DFT results

RbSrPuCl6 (P-31c) / r2SCAN+U / opposite-spin valence band edge below the VBM 1.95 eV / conduction band edge splitting ΔEc between spin channels 1.68 eV
TlNpO(PO4) (C2/c) / r2SCAN+U / opposite-spin valence band edge below the VBM 1.01 eV / conduction band edge splitting ΔEc between spin channels 0.77 eV
NiMn3Cr2(PO4)6 (P1) / r2SCAN+U / opposite-spin valence band edge below the VBM 0.75 eV / conduction band edge splitting ΔEc between spin channels 0.61 eV
C14H12CoN4O2 (C2/c) / r2SCAN+rVV10 / opposite-spin valence band edge below the VBM 0.82 eV / conduction band edge splitting ΔEc between spin channels 0.71 eV